A Zn atom (neighbours O at 2.00, 2.01 and 2.03 Å; H at 1.62 Å; nearest metal Ga at 2.77 Å; 1.59 Å from the defect) at an O vacancy holding one H (charge 0; as H on metal; the missing O was bonded to 1 Ga and 2 Zn; nearest metals Zn at 1.6 Å, Ga at 1.9 Å, Zn at 1.9 Å, Ga at 3.3 Å and Ga at 3.4 Å) in amorphous Ga-Zn oxide (Ga:Zn = 1:1) was studied in LAK on r2SCAN geometries (remark: not checked against measurements; a learned potential made the glass; the isotropic part lacks core polarization; this form is never the stable one in HSE06), where its isotropic ⁶⁷Zn hyperfine coupling equals -27.5 MHz, its principal ⁶⁷Zn hyperfine value (smallest in size) equals -17.3 MHz, its principal ⁶⁷Zn hyperfine value (middle in size) equals -29.1 MHz and its principal ⁶⁷Zn hyperfine value (largest in size) equals -36.2 MHz.
A Zn atom (neighbours O at 1.97, 1.98, 1.99 and 2.01 Å; nearest metal Ga at 2.83 Å; 5.25 Å from the defect) at an O vacancy with one H 2.2 Å away (charge 0; as H on metal; the missing O was bonded to 4 Zn; the metals nearest to the vacant site are Zn at 1.5 Å, Zn at 2.3 Å, Zn at 2.9 Å, Zn at 3.1 Å and Zn at 3.2 Å) in a-In–Ga–Zn–O with cation ratio In:Ga:Zn = 1:1:4 was studied in r2SCAN meta-GGA (remark: not checked against measurements; a learned potential made the glass; it may ionize in a larger cell; the isotropic part lacks core polarization; this form is never the stable one in HSE06), where its isotropic ⁶⁷Zn hyperfine coupling equals 29.2 MHz, its principal ⁶⁷Zn hyperfine value (smallest in size) equals 28.5 MHz, its principal ⁶⁷Zn hyperfine value (middle in size) equals 28.6 MHz and its principal ⁶⁷Zn hyperfine value (largest in size) equals 30.4 MHz.
A Zn atom (neighbours O at 1.89, 1.91, 1.91 and 2.47 Å; nearest metal Ga at 2.92 Å; 4.52 Å from the defect) at an O vacancy holding one H (charge 0; as H on metal; the missing O was bonded to 3 In and 1 Zn; nearest metals Zn at 1.8 Å, In at 2.2 Å, In at 2.4 Å, In at 2.6 Å and Zn at 3.0 Å) in amorphous InGaZnO4 was studied in HSE06 on r2SCAN geometries (remark: not checked against measurements; a learned potential made the glass; it may ionize in a larger cell; the isotropic part lacks core polarization; this form is never the stable one in HSE06), where its isotropic ⁶⁷Zn hyperfine coupling equals 18.0 MHz, its principal ⁶⁷Zn hyperfine value (smallest in size) equals 14.5 MHz, its principal ⁶⁷Zn hyperfine value (middle in size) equals 15.4 MHz and its principal ⁶⁷Zn hyperfine value (largest in size) equals 24.2 MHz.
Within r2SCAN meta-GGA, a Zn atom (neighbours O at 1.96, 1.99 and 2.36 Å; nearest metal Zn at 2.86 Å; 1.81 Å from the defect) with the most spin in its sphere at an O vacancy (charge +1; the missing O was bonded to 2 Ga and 2 Zn; nearest metals Zn at 1.8 Å, Zn at 1.8 Å, Ga at 2.1 Å, Ga at 2.4 Å and Ga at 3.5 Å) in amorphous Ga-Zn oxide (Ga:Zn = 2:1) (remark: not checked against measurements; a learned potential made the glass; the isotropic part lacks core polarization; this form is never the stable one in HSE06) is found to have an isotropic ⁶⁷Zn hyperfine coupling of 466 MHz, a principal ⁶⁷Zn hyperfine value (smallest in size) of 455 MHz, a principal ⁶⁷Zn hyperfine value (middle in size) of 459 MHz and a principal ⁶⁷Zn hyperfine value (largest in size) of 484 MHz.
A Zn atom (neighbours O at 1.94, 1.96, 2.03 and 2.19 Å; nearest metal Zn at 3.08 Å; 7.52 Å from the defect) at an O vacancy holding one H (charge 0; as H on metal; the missing O was bonded to 2 In and 2 Zn; nearest metals In at 2.0 Å, Zn at 2.1 Å, Zn at 2.3 Å, In at 2.6 Å and Zn at 2.7 Å) in amorphous indium zinc oxide with an atomic In:Zn ratio of 1:3 was studied in HSE06 on r2SCAN geometries (remark: not checked against measurements; a learned potential made the glass; it may ionize in a larger cell; the isotropic part lacks core polarization; this form is never the stable one in HSE06), where its isotropic ⁶⁷Zn hyperfine coupling equals 16.6 MHz, its principal ⁶⁷Zn hyperfine value (smallest in size) equals 15.8 MHz, its principal ⁶⁷Zn hyperfine value (middle in size) equals 16.1 MHz and its principal ⁶⁷Zn hyperfine value (largest in size) equals 17.9 MHz.
A Zn atom (neighbours O at 1.94, 1.95, 1.98 and 2.35 Å; nearest metal Ga at 2.87 Å; 1.92 Å from the defect) at an O vacancy with one H 3.1 Å away (charge 0; as H on metal; the missing O was bonded to 1 In, 1 Ga and 2 Zn; the metals nearest to the vacant site are Zn at 1.9 Å, In at 2.2 Å, In at 2.4 Å, Ga at 2.7 Å and Ga at 3.4 Å) in a-In–Ga–Zn–O with cation ratio In:Ga:Zn = 4:2:3 was studied in LAK on r2SCAN geometries (remark: not checked against measurements; a learned potential made the glass; it may ionize in a larger cell; the isotropic part lacks core polarization; this form is never the stable one in HSE06), where its isotropic ⁶⁷Zn hyperfine coupling equals 68.2 MHz, its principal ⁶⁷Zn hyperfine value (smallest in size) equals 64.2 MHz, its principal ⁶⁷Zn hyperfine value (middle in size) equals 65.4 MHz and its principal ⁶⁷Zn hyperfine value (largest in size) equals 75.0 MHz.
A Zn atom (neighbours O at 2.00, 2.03, 2.13, 2.18 and 2.23 Å; nearest metal Zn at 2.59 Å; 1.83 Å from the defect) at an O vacancy with one H 2.7 Å away (charge 0; as H on metal; the missing O was bonded to 1 In and 3 Zn; the metals nearest to the vacant site are Zn at 1.8 Å, Zn at 1.9 Å, Zn at 1.9 Å, In at 2.6 Å and In at 2.9 Å) in amorphous indium zinc oxide with an atomic In:Zn ratio of 1:2 was studied in HSE06 on r2SCAN geometries (remark: not checked against measurements; a learned potential made the glass; it may ionize in a larger cell; the isotropic part lacks core polarization; this form is never the stable one in HSE06), where its isotropic ⁶⁷Zn hyperfine coupling equals 33.2 MHz, its principal ⁶⁷Zn hyperfine value (smallest in size) equals 28.3 MHz, its principal ⁶⁷Zn hyperfine value (middle in size) equals 31.3 MHz and its principal ⁶⁷Zn hyperfine value (largest in size) equals 40.0 MHz.
Within LAK on r2SCAN geometries, a Zn atom (neighbours O at 1.93, 2.00, 2.06 and 2.11 Å; nearest metal Zn at 2.70 Å; 3.72 Å from the defect) at an O vacancy holding one H (charge 0; as H on metal; the missing O was bonded to 1 Ga and 3 Zn; nearest metals Ga at 2.0 Å, Zn at 2.0 Å, Zn at 2.5 Å, Zn at 2.5 Å and Zn at 2.8 Å) in amorphous gallium zinc oxide with an atomic Ga:Zn ratio of 1:2 (remark: not checked against measurements; a learned potential made the glass; the isotropic part lacks core polarization; this form is never the stable one in HSE06) is found to have an isotropic ⁶⁷Zn hyperfine coupling of 10.4 MHz, a principal ⁶⁷Zn hyperfine value (smallest in size) of 9.2 MHz, a principal ⁶⁷Zn hyperfine value (middle in size) of 9.6 MHz and a principal ⁶⁷Zn hyperfine value (largest in size) of 12.5 MHz.
Within r2SCAN meta-GGA, a Zn atom (neighbours O at 1.90, 1.91 and 1.94 Å; nearest metal Ga at 3.04 Å; 4.52 Å from the defect) at an O vacancy with one H 2.9 Å away (charge 0; as H on metal; the missing O was bonded to 3 Ga; the metals nearest to the vacant site are Ga at 1.7 Å, Ga at 1.8 Å, Ga at 2.2 Å, Ga at 3.4 Å and Ga at 3.4 Å) in amorphous gallium zinc oxide with an atomic Ga:Zn ratio of 5:1 (remark: not checked against measurements; a learned potential made the glass; the isotropic part lacks core polarization; this form is never the stable one in HSE06) is found to have an isotropic ⁶⁷Zn hyperfine coupling of 14.8 MHz, a principal ⁶⁷Zn hyperfine value (smallest in size) of 13.5 MHz, a principal ⁶⁷Zn hyperfine value (middle in size) of 14.7 MHz and a principal ⁶⁷Zn hyperfine value (largest in size) of 16.2 MHz.